First-principles data

[r2SCAN] Zr2TaMo (P4mm): unscreened intraband plasma energy = 5.03 eV, lowest of the three principal unscreened plasma energies = 4.00 eV, lowest volume plasmon energy Ep = 13.26 eV, solar absorptivity of the opaque material = 37 %, luminous transmittance T_lum for a 10 nm thin film = 20 %, spectral extent of optical hyperbolicity = 0.00 eV
[r2SCAN] Ba2PdCu3Sn4 (P-4m2): unscreened intraband plasma energy = 4.61 eV, lowest of the three principal unscreened plasma energies = 2.51 eV, lowest volume plasmon energy Ep = 11.55 eV, plasmonic quality factor −ε1/ε2 at 633 nm = 0.78, solar absorptivity of the opaque material = 39 %, luminous transmittance T_lum for a 10 nm thin film = 45 %